Simulation summary

r²SCAN predicts that AuRbP (Cmce) has a calculated direct gap Eg^dir of 1.39 eV.